First-principles data

| formula | case | theory | remark | result |
|---|---|---|---|---|
| SiO2 (amorphous, dried, strained and exposed Si, free OH: 1.4/nm²) | Si atom (in Cl3Si; bonded to 3 Cl, and to O of the surface) of reacted SiCl4 (split into Cl3Si (on O) and Cl (on Si)), coverage 0.69 per nm² | r2SCAN ΔSCF on r2SCAN+rVV10 geometries | not checked against measurements; one small patch, and a learned potential made the glass; the surface is metastable, as it has a lower form; other products may be lower | Si 2p3/2 binding energy shift relative to Si bonded to 4 Cl in gas-phase SiCl4 -0.74 eV; initial-state term of ΔEB(Si 2p3/2) relative to Si attached to 4 Cl in SiCl4 gas -0.19 eV; Si 2p3/2 BE shift due to final-state effects, referenced to Si with 4 bonded Cl neighbors in SiCl4 vapor -0.55 eV |
| bare α-Al2O3 (0001) substrate | Si atom (in H8NSi3; bonded to 2 H and N, and to 3 O of the surface) of reacted trisilylamine (split into H8NSi3 (on Al and O) and H (on Al)), coverage 0.73 per nm² | HSE06 ΔSCF on r2SCAN+rVV10 geometries | not checked against measurements; other products may be lower | Si 2p3/2 photoelectron binding-energy shift ΔEb, taking Si bonded to 3 H and N in gaseous SiH3(NSi2H6) as zero -0.86 eV |